Calculated properties

Fe11O12 (space group P-1, #2)
functional: r2SCAN+U
bulk modulus B: 172 GPa

CoMoNiS4 (space group P3m1, #156)
functional: r2SCAN+rVV10
magnetic moment: 0.0 μ_B/atom

Al2O6Se (space group P321, #150)
functional: HSE06
volume per atom: 9 Å³ per atom

Li2Se (space group Pnma, #62)
functional: r2SCAN
magnetic moment: 0.0 μ_B/atom